Simulation summary

PBEsol predicts that AlNi<sub>4</sub>Si (P-6m2, #187) has an average volume per atom of 11 Å³/atom. PET-OMat-S (machine-learned potential) gives WZrSi<sub>4</sub> (Amm2, #38) a lowest zone-center optical phonon frequency (negative if imaginary) of 68.05 1/cm. PBE predicts that Hg<sub>2</sub>O (Pn-3m, #224) has an average volume per atom of 24 Å³/atom. PBEsol predicts that Cu<sub>2</sub>OS (P2<sub>1</sub>/m, #11) (in the Fe<sub>2</sub>OS lattice) has a ⟨d<sub>NN</sub>⟩ of 2.197 Å and an average distance from the Cu site to its 8 nearest neighbors of 2.399 Å. LDA predicts that Nb<sub>5</sub>TaN<sub>6</sub> (P-62m, #189) has a density of electronic states g(E) within roughly 0.4 eV on either side of the Fermi level of 0.207 states/eV per atom. r2SCAN predicts that ordered W<sub>0.75</sub>Mo<sub>0.25</sub>O<sub>3</sub> (P4/mmm, #123) ((110) plane strained biaxially by -1.2%) has an out-of-plane strain ε<sub>⊥</sub> for the (110) orientation of 0.942 %. PBEsol gives ordered ScTa<sub>0.5</sub>Nb<sub>0.5</sub>Ru<sub>2</sub>Si<sub>2</sub> (Pm, #6) a density of electronic states g(E) within roughly 0.4 eV on either side of the Fermi level of 0.578 states/eV per atom. MACE-MPA-0 (machine-learned potential) predicts that TiCrCN (P4/mmm, #123) has a Hill-averaged shear modulus G<sub>H</sub> of 150.0 GPa, a VRH-averaged elastic modulus E of 376.0 GPa, a C<sub>11</sub> of 482.4 GPa, a C<sub>12</sub> of 180.7 GPa, a C<sub>13</sub> of 106.0 GPa and a C<sub>33</sub> of 534.4 GPa.